- amorphous Ga-Zn-O with Ga:Zn = 1:1, Ga atom (with a share of the trapped electrons; neighbours O at 1.87, 1.93 and 1.98 Å; nearest metal Ga at 2.47 Å; 1.66 Å from the defect) at an O vacancy holding one H (charge -1; as H on metal; the missing O was bonded to 2 Ga and 2 Zn; nearest metals Ga at 1.1 Å, Ga at 1.7 Å, Zn at 2.3 Å, Zn at 2.4 Å and Zn at 3.5 Å): r2SCAN (remark: not checked against measurements; a learned potential made the glass; metals trap two of the electrons; without the cell's charged background, about 0.2 eV higher per unit of positive charge; with the core hole its sign may differ) initial-state gallium 1s core-electron binding energy minus its mean value in the film without defects 0.08 eV, initial-state contribution to the Ga 1s binding energy shift, referenced to the same atom with no defect present -0.04 eV
- amorphous oxide with a metal composition of In:Ga:Zn = 1:2:1, Ga atom (bonded to 4 O; to 5 O without the defect; 3.45 Å from the defect) at interstitial H (charge -1; as a hydroxyl; nearest metals Zn at 2.3 Å, Zn at 2.4 Å, Ga at 2.6 Å, Zn at 2.8 Å and Ga at 3.1 Å): r2SCAN (remark: not checked against measurements; a learned potential made the glass; metals trap two of the electrons, and in HSE06 such forms are almost never as stable as charge +1; without the cell's charged background, about 0.2 eV higher per unit of positive charge; with the core hole its sign may differ) initial-state gallium 1s core-electron binding energy minus its mean value in the film without defects -0.24 eV, initial-state contribution to the Ga 1s binding energy shift, referenced to the same atom with no defect present -0.20 eV
- amorphous Ga-Zn-O with Ga:Zn = 2:1, Ga atom (bonded to 5 O; 3.43 Å from the defect) at interstitial H (charge +1; as a hydroxyl; nearest metals Ga at 2.2 Å, Ga at 2.4 Å, Ga at 2.6 Å, Ga at 3.1 Å and Zn at 3.3 Å): r2SCAN (remark: not checked against measurements; a learned potential made the glass; without the cell's charged background, about 0.2 eV higher per unit of positive charge; with the core hole its sign may differ) initial-state gallium 1s core-electron binding energy minus its mean value in the film without defects 0.09 eV, initial-state contribution to the Ga 1s binding energy shift, referenced to the same atom with no defect present -0.01 eV